Task: estimate the r2SCAN molecular dynamics result for the recoil ejection of F from the surface of fluorinated monoclinic ZrO$_{2}$($\bar{1}$11) surface with 18.0 F atoms per nm² (outermost F held by 1 F-Zr bond to the surface, knocked at 25° to the outward normal with a random open azimuth, 8.559 eV recoil, single trajectory, 1.33 nm² slab cell, 0 K).
Answer: height gained by the fluorine atom after 6.96 fs 0.56 Å, height gained by the fluorine atom after 13.69 fs 1.02 Å, height gained by the fluorine atom after 22.81 fs 1.52 Å, height gained by the fluorine atom after 34.98 fs 2.05 Å and height gained by the fluorine atom after 48.66 fs 2.55 Å